thermal-mode ALD of CoSi, step 1 CoH(PF<sub>3</sub>)<sub>4</sub>, step 2 SiH<sub>4</sub>, step 3 H<sub>2</sub>, on the CoSi(100) growth surface with both Co and Si in the terminating layer, doses: 10 Pa for 2 s then 100 Pa for 10 s then 100 Pa for 10 s, with 5 s purges; a mean-field microkinetic model on rev-vdW-DF2 (worse than guessing on published processes) (remark: this model missed its lab check; growth from the precursor alone may be false; some by-products' volatility is assumed; no growth of CoSi, with solid SiP favoured; that may be false, as this functional puts deposition too far uphill); net Co growth per cycle at 400 °C 0.025 atoms/nm²; net Si growth per cycle at 400 °C 0.050 atoms/nm²
CoSi<sub>2</sub> growth on the Si-terminated CoSi<sub>2</sub>(111) surface by thermal ALD with sequential pulses of the TMEDA adduct of CoCl<sub>2</sub> and then SiH<sub>2</sub>I<sub>2</sub>, doses: 10 Pa for 2 s then 100 Pa for 10 s, with 5 s purges, tmeda: tetramethylethylenediamine; a mean-field microkinetic model on RPBE//rev-vdW-DF2 (worse than guessing on published processes) (remark: this model missed its lab check; growth from the precursor alone may be false; the precursor already loosens a ligand as it lands; the model has no sink for the precursor's carbon, so any that stays limits growth; some by-products' volatility is assumed; saturation is unsure, as dense layers rebuild the surface; no growth of CoSi2; that may be false, as this functional puts deposition too far uphill); net Co growth per cycle at 100 °C 0.00 atoms/nm²; net Si growth per cycle at 100 °C 0.00 atoms/nm²; net Co growth per cycle at 200 °C 0.00 atoms/nm²; net Si growth per cycle at 200 °C 0.00 atoms/nm²; net Co growth per cycle at 300 °C 0.00 atoms/nm²; net Si growth per cycle at 300 °C 0.00 atoms/nm²